According to mBEEF, the Au-Sn-In compound AuSn2In (space group I4/mmm) (lattice fixed to that of AuAg2In) (remark: doubtful) has a mean carrier speed at the Fermi energy of 14.70 10⁵ m/s.
According to r2SCAN, PtGa (space group P63/mmc) (remark: doubtful) has a mean carrier speed at the Fermi energy of 10.76 10⁵ m/s.
According to LDA, the Mg-Cu-In-Sn compound MgCuInSn (space group P3m1) (remark: doubtful) has a mean carrier speed at the Fermi energy of 9.281 10⁵ m/s.
At the LDA (VWN) level, the zirconium sulfide ZrS (space group P4/nmm) (under biaxial strain of +2% in the (001) plane) (remark: doubtful) shows a mean carrier speed at the Fermi energy of 4.926 10⁵ m/s.